{"compound": "NbSi3C4", "space_group": "R3m", "method": "hybrid DFT (HSE06)", "ΔHf [eV/atom]": -0.07}